Simulation summary

DFT-PBEsol run on Co2PtNi in Amm2, -4.5% biaxial strain in the (100) plane, other dimensions held finished: mean distance to the nearest neighbour = 2.390 Å, shortest distance from Ni to its first shell of neighbours = 2.383 Å, longest distance from Ni to its first shell of neighbours = 2.523 Å
DFT-HSE06 run on Pd2Si5GeP4 in P1, #1, [010] axis strained by -4.5%, remaining dimensions unchanged finished: mean distance to the nearest neighbour = 2.257 Å, shortest distance from Si to its first shell of neighbours = 2.203 Å, longest distance from Si to its first shell of neighbours = 2.435 Å
DFT-r2SCAN run on Cu3AgPb2Te6 in P1, #1, [001] axis strained by +3%, remaining dimensions unchanged finished: mean distance to the nearest neighbour = 2.665 Å, shortest distance from Te to its first shell of neighbours = 2.561 Å, longest distance from Te to its first shell of neighbours = 3.036 Å
DFT-r2SCAN run on TaHf7N4 in P3m1, on the lattice of TaNb7N4 finished: mean distance to the nearest neighbour = 2.181 Å, mean distance from the Hf site to its 3 nearest neighbours = 2.189 Å
DFT-HSE06 run on CaSnCl6 in R-3, #148, lattice fixed to that of CaTiCl6 finished: mean distance to the nearest neighbour = 2.478 Å, mean distance from the Sn site to its 6 nearest neighbours = 2.437 Å
r²SCAN+D3(BJ) run on ZrTe5 in Cmcm, +2.25% shear strain between [001] and [010] finished: mean distance to the nearest neighbour = 2.885 Å, shortest distance from Zr to its first shell of neighbours = 2.962 Å, longest distance from Zr to its first shell of neighbours = 2.997 Å
DFT-r2SCAN run on NiVO4 in P2/c, #13, [010] axis strained by -2.25%, remaining dimensions unchanged finished: mean distance to the nearest neighbour = 1.818 Å, shortest distance from Ni to its first shell of neighbours = 1.880 Å, longest distance from Ni to its first shell of neighbours = 1.950 Å
r²SCAN+rVV10 run on Ge6SnSe8 in R-3, #148, shear strain of +3.6% between the [1-100] and [0001] directions finished: mean distance to the nearest neighbour = 2.538 Å, shortest distance from Sn to its first shell of neighbours = 2.721 Å, longest distance from Sn to its first shell of neighbours = 2.728 Å
HSE06+D3 run on LiO2Br in P42/ncm, #138, (001) plane strained biaxially by +2.4%, remaining dimensions unchanged finished: mean distance to the nearest neighbour = 1.797 Å, shortest distance from Li to its first shell of neighbours = 2.000 Å, longest distance from Li to its first shell of neighbours = 2.000 Å
DFT-HSE06 run on Cd2SiGeP3Sb in P1, #1, lattice fixed to that of Cd2SiGeP3As finished: mean distance to the nearest neighbour = 2.340 Å, mean distance from the Sb site to its 4 nearest neighbours = 2.622 Å
r²SCAN+D3(BJ) run on TiNBr in R-3m, #166, lattice fixed to that of ZrNBr finished: mean distance to the nearest neighbour = 2.202 Å, mean distance from the Ti site to its 4 nearest neighbours = 2.074 Å
DFT-r2SCAN run on CdGa3 in Cmmm, #65, [010] axis strained by +2%, remaining dimensions unchanged finished: mean distance to the nearest neighbour = 2.913 Å, shortest distance from Ga to its first shell of neighbours = 2.913 Å, longest distance from Ga to its first shell of neighbours = 3.153 Å
DFT-r2SCAN run on MgCdRh8Zn4Si2 in I4/mmm, +1.5% shear strain between [001] and [100] finished: mean distance to the nearest neighbour = 2.552 Å, shortest distance from Rh to its first shell of neighbours = 2.511 Å, longest distance from Rh to its first shell of neighbours = 3.003 Å
DFT-r2SCAN run on PbMn4Se2Te3 in I-4m2, on the lattice of PbCd4Se2Te3 finished: mean distance to the nearest neighbour = 2.770 Å, mean distance from the Mn site to its 4 nearest neighbours = 2.748 Å
DFT-r2SCAN run on B2 TiRu in Pm-3m, +1.5% uniaxial strain along [111], other dimensions held finished: mean distance to the nearest neighbour = 2.663 Å, shortest distance from Ru to its first shell of neighbours = 2.663 Å, longest distance from Ru to its first shell of neighbours = 2.698 Å
DFT-HSE06 run on In5AlGa2PAs7 in Pm, -4.5% biaxial strain in the (100) plane, other dimensions held finished: mean distance to the nearest neighbour = 2.461 Å, shortest distance from Ga to its first shell of neighbours = 2.375 Å, longest distance from Ga to its first shell of neighbours = 2.429 Å
HSE06+D3 run on PS3F in Pc, +3.6% biaxial strain in the (100) plane, other dimensions held finished: mean distance to the nearest neighbour = 1.816 Å, shortest distance from S to its first shell of neighbours = 1.889 Å, longest distance from S to its first shell of neighbours = 2.119 Å
DFT-PBEsol run on Pb5S6 in C2/m, on the lattice of Sn5S6 finished: mean distance to the nearest neighbour = 2.784 Å, mean distance from the Pb site to its 6 nearest neighbours = 2.807 Å
DFT-HSE06 run on β-cristobalite SiO2 in I-42d, #122, (100) plane strained biaxially by +2.4%, remaining dimensions unchanged finished: mean distance to the nearest neighbour = 1.610 Å, shortest distance from O to its first shell of neighbours = 1.607 Å, longest distance from O to its first shell of neighbours = 1.614 Å
DFT-r2SCAN run on Pb5SnZnSe7 in R3m, #160, [0001] axis strained by +2%, remaining dimensions unchanged finished: mean distance to the nearest neighbour = 2.894 Å, shortest distance from Zn to its first shell of neighbours = 2.632 Å, longest distance from Zn to its first shell of neighbours = 3.085 Å
DFT-PBEsol run on CaCr2O5 in P21/m, on the lattice of SrCr2O5 finished: mean distance to the nearest neighbour = 1.838 Å, mean distance from the Ca site to its 8 nearest neighbours = 2.544 Å
DFT-r2SCAN run on LaZnAl in P63mc, #186, shear strain of +1.12% between the [11-20] and [1-100] directions finished: mean distance to the nearest neighbour = 2.838 Å, shortest distance from Zn to its first shell of neighbours = 2.693 Å, longest distance from Zn to its first shell of neighbours = 2.725 Å
DFT-r2SCAN run on HfNb3O8 in R-3m, #166, lattice fixed to that of HfZr3O8 finished: mean distance to the nearest neighbour = 2.181 Å, mean distance from the Nb site to its 8 nearest neighbours = 2.193 Å
DFT-r2SCAN run on ordered Al0.6In0.4N in Immm, #71, lattice fixed to that of Sc3In2N5 finished: mean distance to the nearest neighbour = 2.183 Å, mean distance from the Al site to its 6 nearest neighbours = 2.251 Å
DFT-r2SCAN run on La2As4O8BrCl in I4/mmm, #139, lattice fixed to that of La2Sb4O8BrCl finished: mean distance to the nearest neighbour = 2.324 Å, mean distance from the As site to its 4 nearest neighbours = 2.105 Å
DFT-r2SCAN run on Mo4AuGeC2 in P-6m2, -2.4% uniaxial strain along [11-20], other dimensions held finished: mean distance to the nearest neighbour = 2.253 Å, shortest distance from Au to its first shell of neighbours = 2.877 Å, longest distance from Au to its first shell of neighbours = 3.111 Å
DFT-PBEsol run on cinnabar CdTe in P3121, +4.5% shear strain between [11-20] and [1-100] finished: mean distance to the nearest neighbour = 2.818 Å, shortest distance from Cd to its first shell of neighbours = 2.814 Å, longest distance from Cd to its first shell of neighbours = 2.844 Å
DFT-r2SCAN run on Mg2Y3Sn in P-3m1, #164, (0001) plane strained biaxially by +2.4%, remaining dimensions unchanged finished: mean distance to the nearest neighbour = 3.205 Å, shortest distance from Y to its first shell of neighbours = 3.173 Å, longest distance from Y to its first shell of neighbours = 3.862 Å
DFT-HSE06 run on Sr2PbO4 in P21/c, on the lattice of Sr2GeO4 finished: mean distance to the nearest neighbour = 2.100 Å, mean distance from the Pb site to its 4 nearest neighbours = 2.017 Å
DFT-PBEsol run on Gd2BiO2 in I4/mmm, #139, shear strain of +1.5% between the [001] and [100] directions finished: mean distance to the nearest neighbour = 2.495 Å, shortest distance from Gd to its first shell of neighbours = 2.242 Å, longest distance from Gd to its first shell of neighbours = 2.244 Å
DFT-r2SCAN run on MgLa2TaO6 in R-3, #148, (11-20) plane strained biaxially by -3%, remaining dimensions unchanged finished: mean distance to the nearest neighbour = 2.077 Å, shortest distance from La to its first shell of neighbours = 2.390 Å, longest distance from La to its first shell of neighbours = 2.406 Å
DFT-PBEsol run on CuCr4AlSe8 in F-43m, +2% uniaxial strain along [110], other dimensions held finished: mean distance to the nearest neighbour = 2.438 Å, shortest distance from Al to its first shell of neighbours = 2.426 Å, longest distance from Al to its first shell of neighbours = 2.438 Å